Computed values

Compound	Space group	System	Functional	Remark	Highest-frequency Γ mode without LO–TO splitting [cm-1]
ordered Sc0.875Al0.125N	Cmmm	-	DFT-r2SCAN	without LO-TO splitting	678
In2B3As3Sb2	Imm2	at 16 GPa	DFT-r2SCAN	doubtful: the k-mesh, or the interpolation on it, may be too coarse; without LO-TO splitting	746
Zn4Cd3Se7	R3m	+1% biaxial strain in the (0001) plane	DFT-r2SCAN	without LO-TO splitting	237
ordered Mg0.5Cd0.5Se	R3m	-	DFT-r2SCAN	without LO-TO splitting	283